Calculated properties

1. GaInTe3 quintuple layer of α-In2Se3 type (Te-In-Te-Ga-Te from the top), reversed polarity (4-fold metal at top), cell clamped to the polar one (4-fold metal at bottom): r2SCAN+rVV10 (remark: not checked against measurements; the reversed form is unstable) shortest Ga-Te distance (Ga with 6 neighbors) 2.78 Å, longest Ga-Te distance (Ga with 6 neighbors) 2.97 Å, shortest In-Te distance (In with 4 neighbors) 2.73 Å, longest In-Te distance (In with 4 neighbors) 2.82 Å